{"formula": "hexagonal WSi2", "sg": "P6222", "xc": "DFT-PBEsol", "ΔEf [eV atom⁻¹]": -0.40, "measured": "WSi2 (tetragonal, I4/mmm): formation enthalpy -22.4 kcal/mol"}
{"formula": "LaNaSbI", "sg": "P4/mmm", "xc": "PET-OMat-S (machine-learned potential)", "ΔEf [eV atom⁻¹]": -1.16}
{"formula": "CuLaAsCl", "sg": "R3m", "xc": "PET-MAD-S 1.6 (machine-learned potential)", "ΔEf [eV atom⁻¹]": -1.00}
{"formula": "hafnium zirconium carbide HfZrC2", "sg": "R-3m", "xc": "MS2", "remark": "doubtful: it includes the strain energy of another functional's geometry", "ΔEf [eV atom⁻¹]": -0.96}
{"formula": "HgPbSSe", "sg": "R3m", "xc": "SCAN", "remark": "doubtful: it includes the strain energy of another functional's geometry", "ΔEf [eV atom⁻¹]": -0.31}
{"formula": "AlB4N5", "sg": "Cm", "xc": "DFT (LDA)", "remark": "doubtful: it includes the strain energy of another functional's geometry", "ΔEf [eV atom⁻¹]": -1.28}
{"formula": "MgGeO3", "sg": "P4mm", "xc": "DFT (LDA)", "ΔEf [eV atom⁻¹]": -2.25, "measured": "MgGeO3 (phase not stated): formation enthalpy -1208.3 kJ/mol, or -2.5046 eV/atom (298 K)"}
{"formula": "Ta2NbGe2Si4", "sg": "C2", "xc": "DFT-r2SCAN", "remark": "doubtful: it includes the strain energy of another functional's geometry", "ΔEf [eV atom⁻¹]": -0.37}